Simulation summary

[vdW-DF-cx] TiCoPtAl (F-43m): net magnetization = 0.4 Bohr magnetons per atom
[rMS-RPBEl] CoNi2In (I-4m2): net magnetization = 0.6 Bohr magnetons per atom
[LAK] CdSr2MnO5 (Immm) (remark: not the ground state): net magnetization = 0.3 Bohr magnetons per atom
[r2SCAN+D3(BJ)] C6H8Cl6Cu2N4 (P-1), biaxially strained by -0.8% in the (001) plane (remark: not the ground state): net magnetization = 0.1 Bohr magnetons per atom
[DFT-r2SCAN] NaGdSe2 (R-3m): net magnetization = 1.8 Bohr magnetons per atom
[WC] MnRhTe (F-43m): net magnetization = 1.3 Bohr magnetons per atom
[r2SCAN-L] CoNi4 (R-3m): net magnetization = 0.9 Bohr magnetons per atom
[LAK] wurtzite MnTe, biaxially strained by -2% in the (10-10) plane (remark: not the ground state): net magnetization = 2.5 Bohr magnetons per atom
[DFT-r2SCAN] face-centered cubic Ni, biaxially strained by +0.5% in the (110) plane: net magnetization = 0.7 Bohr magnetons per atom [measured: unstrained Ni (fcc, Fm-3m): saturation moment per atom 0.616 μB (ground state, T = 0)]
[AM05] Sr2SnIrO6 (C2/m): net magnetization = 0.1 Bohr magnetons per atom
[DFT-PBEsol] Sb4MnSe8 (R-3m), biaxially strained by +2.4% in the (0001) plane: net magnetization = 0.3 Bohr magnetons per atom
[PBEsol+SOC] VSb3Te8 (R-3m): net magnetization = 0.1 Bohr magnetons per atom